Simulation summary

Q: What does DFT (PBEsol) give for Rh5Zn4Al (P4/mmm)?
A: The bulk modulus K is 203 GPa.